| compound | symmetry | method | result | observed |
|---|---|---|---|---|
| AgBi3Se5 | C2/m | r2SCAN+rVV10 | m*_DOS (electrons) 0.47 m₀; conduction-band effective DOS at 300 K 8.2e+18 cm^-3; energy offset of the second conduction band from the first 0.11 eV; mh 0.52 m₀; mh* (DOS) 0.65 m₀; effective density of states in the valence band at 300 K 1.3e+19 cm^-3 | - |
| PbS | No. 139 | r2SCAN+rVV10 | m*_DOS (electrons) 0.61 m₀; conduction-band effective DOS at 300 K 1.2e+19 cm^-3; energy offset of the second conduction band from the first 3.61 eV; mh 0.28 m₀; mh* (DOS) 0.85 m₀; effective density of states in the valence band at 300 K 2e+19 cm^-3 | PbS (halite, Fm-3m): hole mass 0.1 m_e (density-of-states) |
| Bi₂CmO₄At | No. 123 | r2SCAN | m*_DOS (electrons) 0.21 m₀; conduction-band effective DOS at 300 K 2.4e+18 cm^-3; spacing of the two lowest conduction bands in the spin channel of the CBM 1.78 eV; mh 1.5 m₀; mh* (DOS) 3.6 m₀; effective density of states in the valence band at 300 K 1.7e+20 cm^-3 | - |
| BaLaInO₄ | No. 29 | r2SCAN | m*_DOS (electrons) 0.50 m₀; conduction-band effective DOS at 300 K 8.9e+18 cm^-3; energy offset of the second conduction band from the first 0.36 eV; mh 1.3 m₀; mh* (DOS) 2.6 m₀; effective density of states in the valence band at 300 K 1.1e+20 cm^-3 | - |
| Na2CaUF8 | I-4m2 | r2SCAN+U | m*_DOS (electrons) 29 m₀; conduction-band effective DOS at 300 K 3.8e+21 cm^-3; spacing of the two lowest conduction bands in the spin channel of the CBM 0.00 eV; spin splitting between the conduction band edges 1.07 eV; mh* (DOS) 25 m₀; effective density of states in the valence band at 300 K 3.1e+21 cm^-3 | - |
| Zr₂ON₂ | No. 9 | r2SCAN | m*_DOS (electrons) 5.0 m₀; conduction-band effective DOS at 300 K 2.8e+20 cm^-3; energy offset of the second conduction band from the first 0.21 eV; mh 1.9 m₀; mh* (DOS) 4.5 m₀; effective density of states in the valence band at 300 K 2.4e+20 cm^-3 | - |
| Sr₂HfO₄ | No. 138 | r2SCAN | m*_DOS (electrons) 0.87 m₀; conduction-band effective DOS at 300 K 2e+19 cm^-3; energy offset of the second conduction band from the first 0.00 eV; mh 5.5 m₀; mh* (DOS) 12 m₀; effective density of states in the valence band at 300 K 1.1e+21 cm^-3 | - |
| K₂LiAgSe₂ | No. 72 | r2SCAN+rVV10 | m*_DOS (electrons) 0.25 m₀; conduction-band effective DOS at 300 K 3.2e+18 cm^-3; energy offset of the second conduction band from the first 1.34 eV; mh 1.1 m₀; mh* (DOS) 2.4 m₀; effective density of states in the valence band at 300 K 9.2e+19 cm^-3 | - |